Simulation summary

Compound; Case; Method; Remark; Macroscopic migration barrier, highest saddle on the easiest long-range path minus deepest-site energy, q = +1 [eV]
hydrogen interstitial defect in amorphous In-Ga-Zn oxide of metal composition In:Ga:Zn = 1:4:1; 174-atom sample no. 6; DD-PBE0; "a learned potential made the glass; the activation energy is too high, to judge by measurements"; 1.38